Computed values

crystal  system  theory  remark  result
(101)-oriented alpha-cristobalite SiO$_{2}$ with 4.9 Q3 Si-OH surface sites per nm²  band of the bend of CH bonded to two C and Hf (mixed with the C-C stretch of CH bonded to two C and Hf; the 3rd highest in wavenumber of 5 such; 8 modes per cell) at the reacting site after the step O-Hf(C5H5)2Cl* + H2O → O-Hf(C5H5)2(OH)* + HCl (earlier: HfCp2Cl2 binds at O-H and loses Cl as HCl), 1.6 nm² surface cell  rev-vdW-DF2  not checked against measurements; the product may have lower forms  infrared intensity I$_{⊥}$ (per cell, field perpendicular to the surface plane) 53 km/mol
aqueous conversion of [Y(HSO4)(H2O)8]²⁺ (tricapped trigonal prismatic, singlet, ligand bound by 1 sulfuryl O, protonated at sulfuryl O) to [Y(HSO4)(H2O)7]²⁺ (dodecahedral, singlet, ligand bound by 1 sulfuryl O, protonated at sulfuryl O)  balanced by liquid water; ligand, in any protonation state: sulfate  ωB97M-V/SMD//B3LYP-D4 with no outer waters  not checked against measurements  standard-state Gibbs free energy change (25 °C) -14.9 kJ mol⁻¹
polar orthorhombic ZrO$_{2}$ (space group Pca2_1) with 6.25% of the cations replaced by Zn and 6.25% by W  cell relaxed to zero stress, single Zr$_{28}$Zn$_{2}$W$_{2}$O$_{64}$ SQS, all units switched together through Pbcm, oxygen penetrating the cation planes  LDA  the same calculation in r2SCAN+rVV10 missed its lab check; real films switch at far lower fields  E$_{c}$ (intrinsic, max. path slope, forward) 13.6 MV/cm; intrinsic coercive field from the maximum slope of the switching path, backward 12.6 MV/cm
a bilayer of MoSSe (Se-Mo-S from the bottom) on MoSSe (S-Mo-Se from the bottom) sliding from AbA BcB to AbA CaC stacking  at +4% biaxial strain, sites lettered from the bottom, anions in capitals  rev-vdW-DF2  not checked against measurements  a (fixed at the monolayer value for the given strain) 3.357 Å; shift in the vacuum electrostatic potential step, Δ(V$_{above}$ − V$_{below}$) 111.7 mV; half the magnitude of the change in 2D out-of-plane polarization on switching 0.494 pC/m; C$_{11}$ (2D, monolayer) 93.6 N/m; C$_{12}$ (2D, monolayer) 22.1 N/m
interstitial H in amorphous In-Zn-O with an In/Zn atomic ratio of 1/3  realization no. 4 of the 153-atom cell  r2SCAN + transition-state theory  a learned potential made the glass; the activation energy is too high, to judge by measurements  log10 of the pre-exponential factor of the diffusion coefficient in cm²/s, q = +1, from 100 to 400 °C -1.3
Ta(cyclo[CCHCHCHCH])Cp adsorbed on N-terminated ε-TaN(10-11)  -  rev-vdW-DF2  this method missed its lab check; an adsorbate's ring lies on the surface, and has nearly left its metal  formation energy E$_{f}$ with respect to solid tantalum and gaseous CH$_{4}$ and H$_{2}$ 7.53 eV
the reaction cyclo[C(CH3)(NCH3)N(CH3)SiH2]* → SiH2N(C(CH3)(NCH3))(CH3)* on Ni/Si-terminated NiSi(010) (axes b < a < c)  -  RPBE//rev-vdW-DF2  not checked against measurements; a bond is so stretched that an adsorbate may be little more than its pieces  reaction energy E$_{rxn}$, non-interacting separate adsorbates -0.82 eV
a Si dangling bond (backed by three N) with Sb in place of the Si near the interface of Si3N4 on the polar faces of GaN  1.0 Å into the amorphous Si3N4 from interface 2, the N face, (000-1), of GaN against Si3N4  HISS  one site in one model; shallow levels aren't counted  charge state stable throughout the band gap of GaN 0.00 e